Calculated properties

Be4CdSSe4 in #119 / PBEsol / calculated bandgap energy: 2.15 eV
BrClH2O2Rb4 in #6 / PBEsol / electron effective mass: 0.40 m0